Simulation summary

Task: estimate the r2SCAN result for divanadium carbide in P$\bar{3}$m1, #164.
Answer: density of states N(E) averaged over approximately E$_{F}$ ± 0.2 eV 0.402 states/eV per atom and Fermi velocity averaged over the Fermi surface 2.334 10⁵ m/s